1. Ba3Ga2N4 (space group Pnna): r2SCAN+rVV10 magnetic moment per atom 0.00 μB per atom
2. Sn₃Ag₈ (space group #12): r²SCAN magnetic moment per atom 0.00 μB per atom
3. Cu₄LaLi₂ (space group #139): r²SCAN magnetic moment per atom 0.00 μB per atom
4. LiGaPo2 (space group I-42d): r2SCAN+rVV10 magnetic moment per atom 0.00 μB per atom
5. Ca2AlO4 (space group I4/mmm): r2SCAN+rVV10 magnetic moment per atom 0.14 μB per atom
6. BeCd₂₄Mg₇Te₃₂ (space group #42): HSEsol magnetic moment per atom 0.00 μB per atom
7. Ca2SeS (space group P-4m2): r2SCAN+rVV10 magnetic moment per atom 0.00 μB per atom
8. Cu₇PbSr₈F₃₂ (space group #71): r2SCANh (remark: the magnetic order is undecided) magnetic moment per atom 0.02 μB per atom